First-principles data

Task: estimate the LAK on r²SCAN geometries result for a Ga atom (bonded to 4 O; 3.00 Å from the defect) at interstitial H (charge -1; as a hydroxyl; nearest metals Zn at 2.5 Å, Ga at 2.6 Å, In at 2.7 Å, Zn at 2.8 Å and Ga at 3.0 Å) in underdense amorphous InGaZnO4 of density 5.53 g/cm³ (remark: such values missed their lab check; a learned potential made the glass; the structure isn't a minimum in HSE06; metals trap two of the electrons, and in HSE06 such forms are almost never as stable as charge +1; includes a lasting rearrangement of the glass).
Answer: ⁷¹Ga quadrupolar coupling constant C_Q 16.4 MHz

Q: What does r²SCAN with semicore states give for a Ga atom (bonded to 4 O at 1.83 to 1.87 Å) in amorphous In-Ga-Zn-O (In:Ga:Zn = 1:3:2) (defect-free, quenched sample 3) (remark: such values missed their lab check; a learned potential made the glass; the sign means little, as η is near 1)?
A: The ⁷¹Ga quadrupolar coupling constant C_Q is -15.6 MHz.

Task: estimate the r2SCAN result for a Ga atom (bonded to 5 O at 1.81 to 2.07 Å) in amorphous oxide of In and Ga in the atomic ratio 1:2 (defect-free, quenched sample 1) (remark: such values missed their lab check; a learned potential made the glass).
Answer: ⁷¹Ga quadrupolar coupling constant C_Q -11.8 MHz and η (EFG) 0.28

Q: What does LAK on r²SCAN geometries give for a Ga atom (bonded to 4 O; 3.14 Å from the defect) at an O vacancy holding two H (charge +2; as one H on metal and a hydroxyl; the missing O was bonded to 1 In, 2 Ga and 1 Zn; nearest metals Ga at 1.7 Å, Ga at 2.2 Å, In at 2.4 Å, Zn at 2.5 Å and Zn at 3.6 Å) in amorphous In-Ga-Zn-O (In:Ga:Zn = 1:2:1) (remark: such values missed their lab check; a learned potential made the glass)?
A: The ⁷¹Ga quadrupolar coupling constant C_Q is -8.7 MHz.

Q: What does r²SCAN with semicore states give for a Ga atom (bonded to 4 O at 1.80 to 1.88 Å) in amorphous Ga2O3 (defect-free, quenched sample 3) (remark: such values missed their lab check; a learned potential made the glass)?
A: The ⁷¹Ga quadrupolar coupling constant C_Q is -20.4 MHz.

Q: What does HSE06 on r²SCAN geometries give for a Ga atom (bonded to 5 O; 3.77 Å from the defect) at an O vacancy holding one H (charge +1; as H on metal; the missing O was bonded to 3 In; nearest metals In at 2.1 Å, In at 2.2 Å, In at 2.4 Å, In at 3.1 Å and In at 3.2 Å) in amorphous In-Ga-Zn-O (In:Ga:Zn = 4:2:3) (remark: such values missed their lab check; a learned potential made the glass)?
A: The ⁷¹Ga quadrupolar coupling constant C_Q is -24.5 MHz.

Q: What does r2SCAN give for a Ga atom (bonded to 4 O at 1.82 to 1.87 Å) (the higher in coupling of 2 such) in amorphous In-Ga-Zn-O (In:Ga:Zn = 1:1:2) (defect-free, quenched sample 6) (remark: such values missed their lab check; a learned potential made the glass; the sign means little, as η is near 1)?
A: The ⁷¹Ga quadrupolar coupling constant C_Q is 14.5 MHz and the η (EFG) is 0.90.

Q: What does LAK on r²SCAN geometries give for a Ga atom (bonded to 4 O; 3.18 Å from the defect) at an O vacancy (charge 0; the missing O was bonded to 1 In, 2 Ga and 1 Zn; nearest metals Ga at 1.6 Å, Ga at 1.7 Å, Zn at 1.8 Å, In at 2.8 Å and Ga at 3.2 Å) in amorphous In-Ga-Zn-O (In:Ga:Zn = 1:3:6) (remark: such values missed their lab check; a learned potential made the glass)?
A: The ⁷¹Ga quadrupolar coupling constant C_Q is 9.4 MHz.

Q: What does LAK on r²SCAN geometries give for a Ga atom (bonded to 4 O at 1.80 to 1.87 Å) (the higher in coupling of 2 such) in amorphous oxide of Ga and Zn in the atomic ratio 2:1 (defect-free, quenched sample 1) (remark: such values missed their lab check; a learned potential made the glass)?
A: The ⁷¹Ga quadrupolar coupling constant C_Q is 16.1 MHz.

Task: estimate the r2SCAN result for a Ga atom (bonded to 4 O at 1.82 to 1.90 Å) in amorphous In-Ga-Zn-O (In:Ga:Zn = 3:1:2) (defect-free, quenched sample 3) (remark: such values missed their lab check; a learned potential made the glass).
Answer: ⁷¹Ga quadrupolar coupling constant C_Q -9.2 MHz and η (EFG) 0.76

Q: What does HSE06 on r²SCAN geometries give for a Ga atom (bonded to 6 O; 3.74 Å from the defect) at interstitial H (charge -1; as H on metal; nearest metals Ga at 1.7 Å, In at 2.0 Å, Ga at 3.1 Å, Ga at 3.2 Å and Ga at 3.2 Å) in amorphous oxide of In and Ga in the atomic ratio 1:5 (remark: such values missed their lab check; a learned potential made the glass; usually not the lowest form at this charge; includes a lasting rearrangement of the glass)?
A: The ⁷¹Ga quadrupolar coupling constant C_Q is -8.4 MHz.

Task: estimate the r2SCAN result for a Ga atom (bonded to 4 O; 3.26 Å from the defect) at an O vacancy (charge +2; the missing O was bonded to 1 Ga and 2 Zn; nearest metals Ga at 2.3 Å, Zn at 2.9 Å, Ga at 2.9 Å, Zn at 2.9 Å and Ga at 3.3 Å) in amorphous oxide of Ga and Zn in the atomic ratio 5:1 (remark: such values missed their lab check; a learned potential made the glass; the sign means little, as η is near 1).
Answer: ⁷¹Ga quadrupolar coupling constant C_Q -15.5 MHz and η (EFG) 0.93